Formula, Theory, Remark, Minimum adatom–Pt distance in the ground-state adsorption geometry [Å], "Adatom height at the lowest-energy site, relative to the outermost atom of the clean surface [Å]", Bader partial charge at the energetically preferred site [e], Size of the adatom's Hirshfeld spin moment at its lowest-energy binding site [μ_B], Relative energy of the hcp site with respect to the fcc site [eV]
individual Sn atom on the (111) surface of Pt, r2SCAN+rVV10, the program warned about an electronic state, 2.64, 2.13, 0.83, 0.00, -0.002